- SrAl2Cl8 (P2/c): r²SCAN+rVV10 stiffness matrix element C$_{46}$ 0.1 GPa